Calculated properties

According to r2SCAN+SOC, the tetragonal Nb₂Si (100) surface in #140 (9.2 Å thick) has a surface energy of 3.06 J/m².
According to PBEsol, Sc2RhZn in P4/mmm (remark: without LO-TO splitting) has a highest zone-center phonon frequency of 267 cm⁻¹.
At the r2SCAN+D3(BJ) level, monoclinic InAl₄AsSbP₃ in #8 (remark: doubtful: it includes the strain energy of another functional's geometry) shows a formation energy of -0.50 eV per atom.
According to PBEsol, the point defect La_Nb in wolframite-type InNbO₄ (1 of 4 replaced) has a net spin moment of the cell of 2 μB and a largest spin moment on one atom of 0.344 μB.